Simulation summary

Q: What does r2SCAN give for TaW7 (space group P4/mmm)?
A: The mean atomic volume is 16.2 Å3/atom.

Q: What does r2SCAN give for K₂PdF₃Br (space group Amm2)?
A: The mean atomic volume is 20.1 Å3/atom.